Crystal; Symmetry; Case; Functional; Remark; Result; expt.
amorphous HfO2 with 6.7 OH per nm²; -; "bis(ethylcyclopentadienyl)ruthenium adsorbed on a full inhibitor layer of butanethiol (bound by BuSH + OH* → C4H9S* + H2O; 3.3 per nm²), less one molecule per cell,, 1.19 nm² cell"; r2SCAN+rVV10; "not checked against measurements; one patch of a glass that a learned potential made"; energy of molecular adsorption, with negative values meaning bound -1.05 eV; -
a-InGaZnO₄ (cooling rate 270 K/ps); -; "O atom (bonded to 2 In, 1 Ga and 1 Zn; to 1 In, 1 Ga and 1 Zn without the defect; 3.91 Å from the defect) at interstitial H (charge -1; as a hydroxyl; nearest metals Ga at 2.3 Å, Ga at 2.3 Å, Zn at 2.4 Å, Zn at 2.5 Å and In at 3.2 Å)"; r²SCAN; "such values missed their lab check; a learned potential made the glass; metals trap two of the electrons, and in HSE06 such forms are almost never as stable as charge +1; includes a lasting rearrangement of the glass"; "C_Q (e²qQ/h) of ¹⁷O 2.84 MHz; asymmetry ηQ of the quadrupole coupling tensor 0.84"; -
asymmetric Σ75 boundary between bcc W grains with (3 4̄ 0) and (2 1̄1 10) boundary planes, misorientation 52.2°, with an interstitial O atom; -; number 83 of 117 candidate sites, most stable first, ranked by a machine-learned force field, solute areal density 0.66 nm⁻²; r²SCAN; -; "shortest O-W contact 1.98 Å; net atomic charge of the O solute from Bader analysis -1.35 e; volume of the O solute's Voronoi cell 9.5 Å^3"; -
gaseous BiH2; -; name: bismuth dihydride; binary-encounter-Bethe (BEB) theory on Hartree-Fock orbitals with an ωB97M-V threshold; not checked against measurements; "electron-impact TICS at 10 eV 0.373 Å²; electron-impact TICS at 12 eV 1.07 Å²; electron-impact TICS at 15 eV 2.41 Å²; electron-impact TICS at 20 eV 3.95 Å²; electron-impact TICS at 30 eV 5.60 Å²; electron-impact TICS at 50 eV 6.25 Å²"; -
tetragonal (P42/nmc) ZrO2 with Si on 6.25% of the cation sites; -; clamped to the polar phase's (111) plane at -1% biaxial strain, in its own lowest orientation, one quasi-random Zr30Si2O64 cell; r2SCAN+rVV10; the tetragonal cell is distorted, and is tetragonal only on average; "average Born effective charge of Si 3.89 e; average Born effective charge of Zr 5.39 e; average Born effective charge of O -2.65 e"; -
NaSn₅; P4̄2₁m; at the r2SCAN equilibrium geometry; LAK + Boltzmann transport with a constant mean free path; "the same calculation in r2SCAN missed its lab check; so anisotropic that a polycrystal's value can lie far from the mean; numerically unsure, as it hardly conducts in one direction"; Hall carrier density at 295 K from the absolute value of the average Hall coefficient 0.290 ×10²² cm⁻³; -
Cl_O defect in a-In-Ga-Zn-O with a cation ratio of In:Ga:Zn = 5:1:6; -; at an O position whose bonds to Zn were 1.91, 1.93, 1.94 and 1.98 Å long before the defect was created; HSE06; "a learned potential made the glass; not checked against measurements; one site in one model; in a larger cell the conduction band may take its electrons"; (1-/1+) defect level below the bottom of the conduction band -0.57 eV; -
gaseous RhOI⁻; -; quartet, anion of: iodooxorhodium; ωB97X-D3(BJ); -; ZPE 0.075 eV; -
In-Ga-Zn oxide (amorphous, 4:1:1 metal atomic ratio); -; "O atom (bonded to 2 In and 2 Zn; 2.97 Å from the defect) at an O vacancy (charge +2; the missing O was bonded to 3 In and 1 Ga; nearest metals Ga at 2.1 Å, In at 2.5 Å, In at 2.5 Å, In at 2.6 Å and Zn at 2.8 Å)"; r²SCAN; "not checked against measurements; a learned potential made the glass; without the cell's charged background, about 0.2 eV higher per unit of positive charge; with the core hole its sign may differ"; "initial-state O 1s core-level binding energy shift relative to the O average in the defect-free film 0.29 eV; ΔEB(O 1s, initial state) with respect to the same site in the defect-free cell 0.32 eV"; -
gaseous ZrCp(NH2)3; -; name: triamido(cyclopentadienyl)zirconium; binary-encounter-Bethe (BEB) theory on Hartree-Fock orbitals with an ωB97M-V threshold; "not checked against measurements; Hartree-Fock's electronic state may differ from DFT's"; "electron-impact TICS at 70 eV 22.7 Å²; electron-impact TICS at 100 eV 22.2 Å²; electron-impact TICS at 200 eV 17.8 Å²; electron-impact TICS at 500 eV 10.5 Å²; electron-impact TICS at 1000 eV 6.37 Å²"; -
monoclinic P21/c ZrO₂ co-doped with Y (12.5%) and Mo (6.25%) on the cation sublattice; -; zero pressure, one Zr₂₆Y₄Mo₂O₆₄ SQS; HSE06; -; "orientationally averaged static dielectric constant, clamped cell 21.3; minimum principal static dielectric constant (clamped, constant strain) 16.6; intermediate principal component of the static permittivity tensor (clamped) 22.3; largest principal static relative permittivity ε^S 24.9"; -
Sr-doped monoclinic ZrO₂ (P21/c) with Sr on 9.38% of cation sites and charge-compensating vacancies on 4.69% of O sites; -; zero pressure, one Zr₂₉Sr₃O₆₁ SQS; PBEsol; -; "orientationally averaged static dielectric constant, clamped cell 20.6; minimum principal static dielectric constant (clamped, constant strain) 17.8; intermediate principal component of the static permittivity tensor (clamped) 21.3; largest principal static relative permittivity ε^S 22.6"; -
gaseous RhClBr2; -; name: dibromochlororhodium; CCSD(T)//ωB97X-D3(BJ); "not checked against measurements; a ground state's spin is unsure; spin-contaminated"; vertical first electron affinity 2.93 eV; -
W₂N; R3̄m; -; optB88-vdW//rev-vdW-DF2; not checked against measurements; formation enthalpy -0.27 eV atom⁻¹; W2N (Fm-3m): formation enthalpy -17.2 kcal/mol, or -0.249 eV/atom (298 K)
reaction Mo(C6H6)2* → Mo(cyclo[CCHCHCHCHCH])(C6H6)* + H* on Mo(111); -; -; optB88-vdW//rev-vdW-DF2; this method puts whole depositions too far uphill; reaction energy E_rxn, non-interacting separate adsorbates -3.75 eV; -
gaseous SiH2(NEtMe); -; name: (ethylmethylamido)dihydridosilicon; ωB97M-V//ωB97X-D3(BJ); -; "ΔE_relax (cation, neutral geometry → cation geometry) -0.87 eV; anion relaxation energy (E_relaxed − E_neutral geometry) -0.71 eV"; -
cubic In₂O₃; -; Be dopant on an In site (BeIn), charge -1, on the In site with 6 O at 2.13 to 2.23 Å, atom: O with 1 Be at 1.62 Å and 3 In at 2.22 to 2.31 Å, 1.6 Å from the defect; r²SCAN; -; "ground-state partial charge on oxygen from Bader analysis -1.44 e; defect-induced change in the Bader charge on oxygen -0.15 e"; -
4H-SiC; P63mc; O on C's site, 4H polytype, hexagonal (h) C site, charge +1, 1 unpaired electron, no free-carrier scattering, 1e20 defects/cm³; HSE06 (partly with r2SCAN force constants) + T-matrix and Boltzmann transport; "the same calculation in r2SCAN missed its lab check on dopants that give free carriers; leaves out scattering by the defect's spin or reorientation; from a small supercell, whose images affect the defect strongly"; "⟨τph-def⁻¹⟩ at 2 THz (mass difference only) 0.0014 ns⁻¹; ⟨τph-def⁻¹⟩ at 3 THz (mass difference only) 0.0073 ns⁻¹; ⟨τph-def⁻¹⟩ at 4 THz (mass difference only) 0.024 ns⁻¹; ⟨τph-def⁻¹⟩ at 6 THz (mass difference only) 0.13 ns⁻¹; ⟨τph-def⁻¹⟩ at 8 THz (mass difference only) 0.72 ns⁻¹; ⟨τph-def⁻¹⟩ at 12 THz (mass difference only) 0.85 ns⁻¹"; -
CH₃O adlayer on the Si-terminated C54 TiSi₂(111) surface; -; periodic surface cell of 1.36 square nanometres; rev-vdW-DF2; "not checked against measurements; the surface itself rearranges; at best metastable in rev-vdW-DF2; may be far too high, as forms that rebuild the surface were set aside"; "adlayer energy of formation normalized per adsorbate, 12.5 adsorbates per nm², reference gases CH₄, H₂O and H₂ 0.57 eV; adlayer energy of formation normalized per adsorbate, 13.2 adsorbates per nm², reference gases CH₄, H₂O and H₂ 0.78 eV"; -
substitutional Ga on the B site (Ga_B) in freestanding monolayer h-BN; -; -; rev-vdW-DF2; -; charge state with the lowest formation energy at midgap EF 0.00 e; -
β-Si₃N₄; -; Ge dopant on a Si site complexed with an O dopant on a N site (GeSi–ON), charge 0, spin 1/2, on the N site with 3 Si at a mean 1.73 Å, about Cs symmetry, nucleus: N with 3 Si at 1.74 Å, 3.76 Å from the atom with the most spin; HSE06; this charge is never the stable one; "a_iso(¹⁴N) 1.35 MHz; nitrogen-14 anisotropic hyperfine parameter (A∥ − a)/2 0.70 MHz; ¹⁴N quadrupole coupling constant e²qQ/h -2.39 MHz; asymmetry of the EFG tensor 0.06; local spin population from Voronoi analysis 0.021 electrons; s-orbital spin population in the atom's PAW sphere 0.001 electrons"; -
N on O's site in amorphous Ga-Zn oxide (Ga:Zn = 1:5); -; at an O site originally bonded to Zn at 1.89 Å, Zn at 1.94 Å, Zn at 1.96 Å, Zn at 2.19 Å, Fermi level at the conduction band minimum, against ½N2 and ½O2; HISS; "a learned potential made the glass; not checked against measurements, and a related check on crystals missed; a single hole may be bound too weakly; one site in one model"; ΔEf (charge 0) 4.62 eV; -
amorphous In-Ga-O with In:Ga = 1:1; -; "In atom (bonded to 6 O; 3.69 Å from the defect) at interstitial H (charge -1; as H on metal; nearest metals Ga at 1.5 Å, In at 1.9 Å, In at 3.1 Å, Ga at 3.2 Å and Ga at 3.2 Å)"; r²SCAN; "not checked against measurements; a learned potential made the glass; usually not the lowest form at this charge; without the cell's charged background, about 0.2 eV higher per unit of positive charge; with the core hole its sign may differ"; "initial-state In 1s core-level binding energy shift relative to the In average in the defect-free film -0.27 eV; ΔEB(In 1s, initial state) with respect to the same site in the defect-free cell -0.10 eV"; -
the gas-phase reaction MoCl2 → MoCl + Cl; -; -; PBE0-D3(BJ); -; "bond strength as the dissociation enthalpy at T = 298 K 380.4 kJ mol⁻¹; reaction entropy ΔSr (298 K, 1 bar) 110 J/(mol K)"; -
anatase TiO2 with 1 Be for Ti and 1 O vacancy in 16 formula units; -; lowest arrangement found, stress-free, space group P1, the ideal anatase cell's axes a ≤ b, single domain at 0 K and fixed strain; r2SCAN+rVV10 with PBEsol's Born charges and ε∞; "this method missed its lab check; the cell is polar, so this may be a frozen ferroelectric's response"; "large-signal εr (E ∥ b, ±1 MV/cm) 46.4; induced polarization along b at 1 MV/cm (stiffer sense) 3.98 μC/cm2; stored energy density at 1 MV/cm along the b axis for the stiffer field polarity 1.97 J/cm³; b-axis polarisation at 1 MV/cm relative to zero field (softer sense) 4.06 μC/cm2; energy storage density at 1 MV/cm along b, in the softer direction 2.02 J/cm³"; -
gas-phase oxidative addition NbCp(CO)3 + Si2H6 → Nb(SiH3)2Cp(CO)3; -; -; PBE0-D3(BJ)//ωB97X-D3(BJ); the same calculation in ωB97M-V missed its lab check on transition metals' reaction enthalpies; reaction enthalpy ΔHr (298 K) -125.8 kJ mol⁻¹; -
CsCl-type NiAl(110) / 6.9 F atoms nm⁻² / CsCl-type NiAl(110); -; listed in order from bottom to top, close-packed rows aligned in plane; RPBE; "the same calculation in r2SCAN missed its lab check; an idealized interface; a lower structure may exist"; work of separation at the weakest cut 1.35 J m⁻²; -
defect complex of an oxygen vacancy and an added hydrogen atom near the a-SiO₂/a-InGaZnO₄ heterointerface (model 2); -; 1.8 Å into the a-SiO₂ from interface 2; HISS; "one site in one model; the passivant doesn't stay bonded at the defect; includes a wider rearrangement of the stack; its depth differs with its charge; the same calculation in HSE06 missed its lab check"; E(+3/+1) − EV, with EV of amorphous InGaZnO₄ 2.57 eV; -
the gas-phase dissociative ionization e⁻ + SiMe3(iBu) → SiMe2(iBu)⁺ + CH3 + 2 e⁻; -; -; ωB97M-V//ωB97X-D3(BJ); not checked against measurements; 0 K thermochemical threshold energy 9.78 eV; -
N dangling bond (backed by three Ga) with S in place of the N near the interface of Al2SiO5 on GaN(0001); -; 1.2 Å inside GaN from interface 2, Al₂SiO₅/GaN on the (0001̄) N face; HSE06; one site in one model; "net spin moment of the cell at charge +1 1 μB; nearest-neighbour distance of the S atom (S–Ga), q = +1 2.228 Å; IAO charge of the S atom, charge state +1 -0.15 e; largest local magnetic moment by Hirshfeld analysis, on N, charge state +1 0.73 μB"; -
gas-phase reaction GaH2(NEtMe) → GaH3 + MeN=CHMe; -; -; transition-state theory on CCSD(T)//PBE0-D3(BJ); not checked against measurements; "log10 of the high-pressure-limit rate constant in s⁻¹ at 200 °C -3.6; log10 of the high-pressure-limit rate constant in s⁻¹ at 300 °C -0.7; log10 of the high-pressure-limit rate constant in s⁻¹ at 400 °C 1.4"; -
gaseous NbOCl2⁺; -; cation of: dichlorooxoniobium; ωB97M-V//ωB97X-D3(BJ); -; ground-state multiplicity 1; -